First-principles data

amorphous indium-gallium oxide (1:2 In:Ga), Ga atom (bonded to 5 O; 3.72 Å from the defect) at an O vacancy holding two H (charge +2; as one H on metal and a hydroxyl; the missing O was bonded to 1 In and 2 Ga; nearest metals Ga at 1.8 Å, In at 2.1 Å, Ga at 2.2 Å, In at 3.3 Å and Ga at 3.6 Å) by r2SCAN (remark: not checked against measurements; a learned potential made the glass; the structure isn't a minimum in HSE06; without the cell's charged background, about 0.2 eV higher per unit of positive charge; with the core hole its sign may differ) => initial-state Ga 1s binding-energy shift (relative to its element's mean in the defect-free film) 0.03 eV, initial-state Ga 1s binding-energy shift (relative to the same atom without the defect) 0.03 eV
amorphous oxide with a metal composition of In:Ga:Zn = 1:3:2, Ga atom (bonded to 5 O; 3.80 Å from the defect) at an O vacancy holding two H (charge +2; as one H on metal and a hydroxyl; the missing O was bonded to 1 Ga and 3 Zn; nearest metals Ga at 1.7 Å, Zn at 2.1 Å, Zn at 2.2 Å, Zn at 2.7 Å and Ga at 3.0 Å) by r2SCAN (remark: not checked against measurements; a learned potential made the glass; includes a lasting rearrangement of the glass; without the cell's charged background, about 0.2 eV higher per unit of positive charge; with the core hole its sign may differ) => initial-state Ga 1s binding-energy shift (relative to its element's mean in the defect-free film) 0.15 eV, initial-state Ga 1s binding-energy shift (relative to the same atom without the defect) 0.19 eV
InGaZnO4 in the amorphous state, Ga atom (with a share of the trapped electrons; neighbours O at 1.90, 1.92 and 1.94 Å; nearest metal Zn at 2.59 Å; 3.98 Å from the defect) at an O vacancy holding one H (charge -1; as H on metal; the missing O was bonded to 1 In, 2 Ga and 1 Zn; nearest metals Ga at 1.8 Å, Ga at 2.1 Å, In at 2.3 Å, Zn at 2.4 Å and In at 3.7 Å) by r2SCAN (remark: not checked against measurements; a learned potential made the glass; metals trap two of the electrons, and in HSE06 such forms are almost never as stable as charge +1; without the cell's charged background, about 0.2 eV higher per unit of positive charge; with the core hole its sign may differ) => initial-state Ga 1s binding-energy shift (relative to its element's mean in the defect-free film) 0.05 eV, initial-state Ga 1s binding-energy shift (relative to the same atom without the defect) 0.03 eV
amorphous oxide with a metal composition of In:Ga:Zn = 4:2:3, Ga atom (bonded to 4 O; 3.21 Å from the defect) at interstitial H (charge -1; as a hydroxyl; nearest metals Zn at 2.5 Å, In at 2.7 Å, In at 2.7 Å, In at 2.9 Å and Ga at 3.1 Å) by r2SCAN (remark: not checked against measurements; a learned potential made the glass; it may ionize in a larger cell; metals trap two of the electrons, and in HSE06 such forms are almost never as stable as charge +1; without the cell's charged background, about 0.2 eV higher per unit of positive charge; with the core hole its sign may differ) => initial-state Ga 1s binding-energy shift (relative to its element's mean in the defect-free film) 0.28 eV, initial-state Ga 1s binding-energy shift (relative to the same atom without the defect) -0.02 eV
amorphous oxide with a metal composition of In:Ga:Zn = 1:1:2, Ga atom (bonded to 4 O; 3.45 Å from the defect) at interstitial H (charge -1; as a hydroxyl; nearest metals Zn at 2.5 Å, Zn at 2.6 Å, Ga at 2.9 Å, In at 3.4 Å and Ga at 3.5 Å) by r2SCAN (remark: not checked against measurements; a learned potential made the glass; metals trap two of the electrons, and in HSE06 such forms are almost never as stable as charge +1; without the cell's charged background, about 0.2 eV higher per unit of positive charge; with the core hole its sign may differ) => initial-state Ga 1s binding-energy shift (relative to its element's mean in the defect-free film) -0.26 eV, initial-state Ga 1s binding-energy shift (relative to the same atom without the defect) 0.10 eV
amorphous oxide with a metal composition of In:Ga:Zn = 5:1:3, Ga atom (bonded to 4 O; 3.43 Å from the defect) at interstitial H (charge -1; as H on metal; nearest metals In at 2.0 Å, In at 2.1 Å, In at 2.3 Å, Zn at 2.8 Å and Ga at 3.4 Å) by r2SCAN (remark: not checked against measurements; a learned potential made the glass; usually not the lowest form at this charge; without the cell's charged background, about 0.2 eV higher per unit of positive charge; with the core hole its sign may differ) => initial-state Ga 1s binding-energy shift (relative to its element's mean in the defect-free film) -0.31 eV, initial-state Ga 1s binding-energy shift (relative to the same atom without the defect) 0.13 eV
amorphous oxide with a metal composition of In:Ga:Zn = 3:2:1, Ga atom (bonded to 4 O; 3.95 Å from the defect) at an O vacancy (charge 0; the missing O was bonded to 3 In and 1 Ga; nearest metals In at 1.4 Å, Ga at 2.1 Å, In at 2.3 Å, In at 2.6 Å and Zn at 3.3 Å) by r2SCAN (remark: not checked against measurements; a learned potential made the glass; it may ionize in a larger cell; with the core hole its sign may differ) => initial-state Ga 1s binding-energy shift (relative to its element's mean in the defect-free film) 0.34 eV, initial-state Ga 1s binding-energy shift (relative to the same atom without the defect) 0.28 eV
Ga2O3 in the amorphous state, Ga atom (bonded to 5 O; 3.42 Å from the defect) at an O vacancy holding one H (charge +1; as H on metal; the missing O was bonded to 3 Ga; nearest metals Ga at 1.7 Å, Ga at 1.9 Å, Ga at 2.1 Å, Ga at 3.3 Å and Ga at 3.4 Å) by r2SCAN (remark: not checked against measurements; a learned potential made the glass; without the cell's charged background, about 0.2 eV higher per unit of positive charge; with the core hole its sign may differ) => initial-state Ga 1s binding-energy shift (relative to its element's mean in the defect-free film) 0.18 eV, initial-state Ga 1s binding-energy shift (relative to the same atom without the defect) 0.35 eV
amorphous oxide with a metal composition of In:Ga:Zn = 1:2:1, Ga atom (bonded to 4 O and 1 H; to 4 O without the defect; 1.95 Å from the defect) at an O vacancy holding two H (charge 0; as two H on metals; the missing O was bonded to 3 In; nearest metals In at 2.1 Å, In at 2.1 Å, In at 2.1 Å, Ga at 3.2 Å and Zn at 3.7 Å) by r2SCAN (remark: not checked against measurements; a learned potential made the glass; with the core hole its sign may differ) => initial-state Ga 1s binding-energy shift (relative to its element's mean in the defect-free film) 0.22 eV, initial-state Ga 1s binding-energy shift (relative to the same atom without the defect) 0.10 eV
amorphous In-Ga-Zn oxide (In:Ga:Zn = 2:3:1), Ga atom (bonded to 4 O; 2.65 Å from the defect) at interstitial H (charge -1; as a hydroxyl; nearest metals Ga at 2.5 Å, Ga at 2.7 Å, In at 2.8 Å, In at 3.0 Å and Ga at 3.2 Å) by r2SCAN (remark: not checked against measurements; a learned potential made the glass; it may ionize in a larger cell; metals trap two of the electrons, and in HSE06 such forms are almost never as stable as charge +1; without the cell's charged background, about 0.2 eV higher per unit of positive charge; with the core hole its sign may differ) => initial-state Ga 1s binding-energy shift (relative to its element's mean in the defect-free film) -0.40 eV, initial-state Ga 1s binding-energy shift (relative to the same atom without the defect) 0.15 eV
amorphous oxide with a metal composition of In:Ga:Zn = 3:1:2, Ga atom (neighbours O at 1.82, 1.83, 1.86 and 1.90 Å; nearest metal Ga at 3.13 Å), pristine, quenched model 3 by r2SCAN (remark: not checked against measurements; a learned potential made the glass) => initial-state Ga 1s binding-energy shift (relative to its element's mean in the defect-free film) 0.17 eV
amorphous oxide with a metal composition of In:Ga:Zn = 2:1:2, Ga atom (neighbours O at 1.85, 1.91, 1.94 and 1.96 Å; H at 1.69 Å; nearest metal Ga at 2.85 Å; 1.69 Å from the defect) at interstitial H (charge -1; as H on metal; nearest metals Ga at 1.7 Å, In at 1.9 Å, In at 3.0 Å, Ga at 3.0 Å and In at 3.2 Å) by r2SCAN (remark: not checked against measurements; a learned potential made the glass; usually not the lowest form at this charge; without the cell's charged background, about 0.2 eV higher per unit of positive charge; with the core hole its sign may differ) => initial-state Ga 1s binding-energy shift (relative to its element's mean in the defect-free film) -0.13 eV, initial-state Ga 1s binding-energy shift (relative to the same atom without the defect) 0.12 eV
amorphous oxide with a metal composition of In:Ga:Zn = 2:1:1, Ga atom (bonded to 4 O; 2.82 Å from the defect) at interstitial H (charge -1; as a hydroxyl; nearest metals In at 2.6 Å, In at 2.7 Å, Zn at 2.8 Å, Ga at 2.8 Å and Zn at 3.2 Å) by r2SCAN (remark: not checked against measurements; a learned potential made the glass; it may ionize in a larger cell; metals trap two of the electrons, and in HSE06 such forms are almost never as stable as charge +1; without the cell's charged background, about 0.2 eV higher per unit of positive charge; with the core hole its sign may differ) => initial-state Ga 1s binding-energy shift (relative to its element's mean in the defect-free film) -0.14 eV, initial-state Ga 1s binding-energy shift (relative to the same atom without the defect) 0.08 eV
amorphous indium-gallium oxide (1:5 In:Ga), Ga atom (bonded to 4 O; 3.37 Å from the defect) at interstitial H (charge -1; as a hydroxyl; nearest metals Ga at 2.5 Å, Ga at 2.5 Å, Ga at 2.7 Å, Ga at 3.0 Å and Ga at 3.1 Å) by r2SCAN (remark: not checked against measurements; a learned potential made the glass; metals trap two of the electrons, and in HSE06 such forms are almost never as stable as charge +1; includes a lasting rearrangement of the glass; without the cell's charged background, about 0.2 eV higher per unit of positive charge; with the core hole its sign may differ) => initial-state Ga 1s binding-energy shift (relative to its element's mean in the defect-free film) 0.14 eV, initial-state Ga 1s binding-energy shift (relative to the same atom without the defect) 0.03 eV
amorphous indium-gallium oxide (1:1 In:Ga), Ga atom (bonded to 5 O; 3.45 Å from the defect) at interstitial H (charge -1; as H on metal; nearest metals Ga at 1.7 Å, In at 2.0 Å, Ga at 2.7 Å, In at 3.3 Å and In at 3.3 Å) by r2SCAN (remark: not checked against measurements; a learned potential made the glass; usually not the lowest form at this charge; without the cell's charged background, about 0.2 eV higher per unit of positive charge; with the core hole its sign may differ) => initial-state Ga 1s binding-energy shift (relative to its element's mean in the defect-free film) 0.05 eV, initial-state Ga 1s binding-energy shift (relative to the same atom without the defect) -0.04 eV
amorphous oxide with a metal composition of In:Ga:Zn = 1:4:1, Ga atom (neighbours O at 1.83, 1.86 and 1.92 Å; H at 1.55 Å; nearest metal Zn at 2.95 Å; 1.55 Å from the defect) at interstitial H (charge -1; as H on metal; nearest metals Ga at 1.6 Å, Ga at 2.9 Å, Ga at 3.1 Å, In at 3.2 Å and In at 3.2 Å) by r2SCAN (remark: not checked against measurements; a learned potential made the glass; usually not the lowest form at this charge; includes a lasting rearrangement of the glass; without the cell's charged background, about 0.2 eV higher per unit of positive charge; with the core hole its sign may differ) => initial-state Ga 1s binding-energy shift (relative to its element's mean in the defect-free film) -0.31 eV, initial-state Ga 1s binding-energy shift (relative to the same atom without the defect) -0.55 eV
amorphous oxide with a metal composition of In:Ga:Zn = 1:1:4, Ga atom (neighbours O at 1.83, 1.84 and 1.84 Å; H at 1.65 Å; nearest metal Zn at 2.88 Å; 1.65 Å from the defect) at an O vacancy holding one H (charge -1; as H on metal; the missing O was bonded to 1 Ga and 2 Zn; nearest metals Ga at 1.9 Å, Zn at 2.0 Å, Zn at 2.5 Å, Zn at 3.5 Å and Zn at 3.6 Å) by r2SCAN (remark: not checked against measurements; a learned potential made the glass; metals trap two of the electrons, and in HSE06 such forms are almost never as stable as charge +1; includes a lasting rearrangement of the glass; without the cell's charged background, about 0.2 eV higher per unit of positive charge; with the core hole its sign may differ) => initial-state Ga 1s binding-energy shift (relative to its element's mean in the defect-free film) 0.35 eV, initial-state Ga 1s binding-energy shift (relative to the same atom without the defect) 0.88 eV
amorphous In-Ga-Zn oxide (In:Ga:Zn = 3:1:1), Ga atom (bonded to 5 O; to 4 O without the defect; 3.63 Å from the defect) at an O vacancy holding one H (charge -1; as H on metal; the missing O was bonded to 2 In and 1 Ga; nearest metals Ga at 1.9 Å, In at 2.2 Å, In at 2.5 Å, In at 3.5 Å and In at 3.7 Å) by r2SCAN (remark: not checked against measurements; a learned potential made the glass; it may ionize in a larger cell; metals trap two of the electrons, and in HSE06 such forms are almost never as stable as charge +1; without the cell's charged background, about 0.2 eV higher per unit of positive charge; with the core hole its sign may differ) => initial-state Ga 1s binding-energy shift (relative to its element's mean in the defect-free film) -0.19 eV, initial-state Ga 1s binding-energy shift (relative to the same atom without the defect) -0.15 eV
amorphous gallium-zinc oxide (5:1 Ga:Zn), Ga atom (bonded to 4 O; 3.47 Å from the defect) at an O vacancy holding one H (charge -1; as H on metal; the missing O was bonded to 3 Ga; nearest metals Ga at 1.5 Å, Ga at 1.7 Å, Ga at 1.9 Å, Ga at 3.3 Å and Ga at 3.5 Å) by r2SCAN (remark: not checked against measurements; a learned potential made the glass; metals trap two of the electrons, and in HSE06 such forms are almost never as stable as charge +1; without the cell's charged background, about 0.2 eV higher per unit of positive charge; with the core hole its sign may differ) => initial-state Ga 1s binding-energy shift (relative to its element's mean in the defect-free film) -0.48 eV, initial-state Ga 1s binding-energy shift (relative to the same atom without the defect) -0.04 eV
amorphous oxide with a metal composition of In:Ga:Zn = 1:3:6, Ga atom (with a share of the trapped electrons; neighbours O at 1.85, 1.90 and 1.91 Å; nearest metal Ga at 2.37 Å; 4.1 Å from the defect) at an O vacancy holding one H (charge -1; as H on metal; the missing O was bonded to 1 Ga and 3 Zn; nearest metals Ga at 1.8 Å, Zn at 1.9 Å, Zn at 2.2 Å, Zn at 2.6 Å and Zn at 3.3 Å) by r2SCAN (remark: not checked against measurements; a learned potential made the glass; metals trap two of the electrons, and in HSE06 such forms are almost never as stable as charge +1; without the cell's charged background, about 0.2 eV higher per unit of positive charge; with the core hole its sign may differ) => initial-state Ga 1s binding-energy shift (relative to its element's mean in the defect-free film) 0.08 eV, initial-state Ga 1s binding-energy shift (relative to the same atom without the defect) -0.29 eV
amorphous In-Ga-Zn oxide (In:Ga:Zn = 4:1:1), Ga atom (bonded to 4 O; 3.92 Å from the defect) at an O vacancy holding one H (charge +1; as H on metal; the missing O was bonded to 3 In and 1 Ga; nearest metals In at 2.2 Å, In at 2.2 Å, In at 2.3 Å, Ga at 2.4 Å and In at 3.1 Å) by r2SCAN (remark: not checked against measurements; a learned potential made the glass; without the cell's charged background, about 0.2 eV higher per unit of positive charge; with the core hole its sign may differ) => initial-state Ga 1s binding-energy shift (relative to its element's mean in the defect-free film) -0.11 eV, initial-state Ga 1s binding-energy shift (relative to the same atom without the defect) 0.06 eV